First-principles data

Neutral interstitial W (W_i) in 2H-WTe2 (24-atom cell) was studied in optB88-vdW, where its calculated energy gap between occupied and unoccupied states equals 0.000 eV. The (100) surface of SrMgIn3 (I-4m2) (9.3 Å film) was studied in optB86b-vdW (remark: doubtful: it includes the strain energy of another functional's geometry), where its surface energy equals 0.80 J/m². Neutral interstitial Ag (Ag_i) in Ag7Sn (#225) (32-atom cell, Sn-rich) was studied in r2SCAN+rVV10+SOC, where its E_f equals 3.20 eV. Within OFR2, a (001) slab of YCu4P2 (#136) (7.5 Å film) (remark: doubtful: it includes the strain energy of another functional's geometry) is found to have a surface energy of 1.29 J/m². Within PBEsol, Mn4Fe3NiGe4 (#44) is found to have an average volume per atom of 11.7 Å³ per atom. A (110)-oriented slab of Ca3Pd2Au (about 7 Å thick, with Hg for the outermost Au) was studied in PBEsol, where its work function φ equals 3.15 eV. Within r2SCAN+rVV10, a two-dimensional structure of NbCrS5 (#11) (1 layer) is found to have a cleaving energy of 0.43 J/m². Ir3Co4Pt (#99) was studied in r2SCAN, where its unit-cell parameter a equals 2.726 Å, its c lattice constant equals 13.81 Å, its ρ_calc equals 16.30 g/cm3, its mean nearest-neighbor separation equals 2.533 Å and its minimum atomic pair distance r_min equals 2.403 Å. Within AM05, Cd3MgZn2Se5Te (#8) (remark: doubtful: it includes the strain energy of another functional's geometry) is found to have a heat of formation of -0.63 eV/atom. A Sr dopant on a K site (Sr_K) (site 2 of 2) in K2NaSbCl6 (#146) (1 in 8) was studied in r2SCAN (remark: doubtful: a missing or small moment may come from starting with too little spin, or none), where its substitution energy E_sub equals -0.11 eV. Within r2SCAN, a neutral Cl vacancy defect (Vac_Cl) in Cs2SnCl2I2 (#139) (35-atom cell, from the pure elements) is found to have an E_f of 3.27 eV. Within r2SCAN+rVV10, a Ru dopant on a Rh site (Ru_Rh) in PdRh2Se4 (#227) (25% Ru) is found to have a DOS within ~0.4 eV of E_F of 0.577 states/eV per atom.